First-principles data

Within HSE06-D3(BJ), the band of the O-H stretch of weakly hydrogen-bonded OH bonded to Si (the higher in wavenumber of 2 such; 2 modes per cell) at the reacting site before the step O-SiMe3* + SiCl4 → O-SiCl3* + SiMe3Cl (earlier: SiMe3(NMe2) binds at O-H and loses NMe2 as HNMe2) on α-cristobalite SiO2(101) with 4.9 single silanols per nm² (1.6 nm² cell) (remark: not checked against measurements) is found to have an infrared intensity (per cell, field normal to the surface) of 2.0 km/mol.